H2HgNCl in Pmma (+1% uniaxial strain along [010]) was studied in G0W0+BSE, where its exciton binding energy (lowest direct state) equals 0.572 eV and its 589 nm refractive index with excitonic contributions included equals 1.926.

Within r²SCAN, CdZnSi2As4 in I-4 is found to have a heat of formation of -0.2 eV per atom.

Ga2PbBr6 in R3 (biaxial ε∥ = -1.5%, (0001) plane) was studied in HSE06+D3, where its lowest ω_opt(Γ) (< 0 if imaginary) equals 25.65 cm-1.

Within WC, Zr4RhCu in Cmmm is found to have an electronic DOS in a window of about ±0.2 eV centered on the Fermi energy of 0.582 states/eV per atom.